ZrCu4Si2 in P42/mnm / DFT (r2SCAN) / ΔH_f: -0.39 eV atom⁻¹
MgPd2Zn5 in Pbam / DFT (r2SCAN) / palladium 4d occupation number per atom: 9.6 / mean energy of the filled palladium 4d states measured from the Fermi level: -3.53 eV / zinc 3d occupation number per atom: 10 / mean energy of the filled zinc 3d states measured from the Fermi level: -7.78 eV
Zr2TaPd9 in P4/mmm / DFT (r2SCAN) / net spin moment: 0.06 μB per atom
NaPdIO6 in P312 / DFT (r2SCAN) / EFG tensor eigenvalue V_zz for Na: -0.53 ×10²¹ V/m² / sodium electric field gradient (EFG) asymmetry parameter: 0.00 / absolute value of eQV_zz/h at the sodium nucleus: 1.34 MHz / highest Na NQR frequency: 0.668 MHz / EFG tensor eigenvalue V_zz for I: 6.12 ×10²¹ V/m² / iodine electric field gradient (EFG) asymmetry parameter: 0.00
Sc4Au5Zn in P4/mmm / DFT (r2SCAN) / d_NN(Au–Zn): 2.81 Å / d_NN(Sc–Au): 2.87 Å
CsLiNpCl6 in P-31c / r²SCAN+U / mean Bader charge on cesium atoms: 0.91 e / mean Bader charge on lithium atoms: 0.92 e / mean Bader charge on neptunium atoms: 2.37 e / mean Bader charge on chlorine atoms: -0.70 e
ordered Rb0.375K0.625Cl in R-3m / r²SCAN+rVV10 / EFG tensor eigenvalue V_zz for Rb: 0.85 ×10²¹ V/m² / rubidium electric field gradient (EFG) asymmetry parameter: 0.98 / absolute value of eQV_zz/h at the rubidium nucleus: 2.74 MHz / highest Rb NQR frequency: 1.57 MHz
LaMgFe2Al7 in Pbam / DFT (r2SCAN) / lanthanum 5d occupation number per atom: 2.5 / mean energy of the filled lanthanum 5d states measured from the Fermi level: -2.53 eV / lanthanum 4f occupation number per atom: 0.2 / mean energy of the filled lanthanum 4f states measured from the Fermi level: -1.12 eV / iron 3d occupation number per atom: 7.1 / mean energy of the filled iron 3d states measured from the Fermi level: -1.94 eV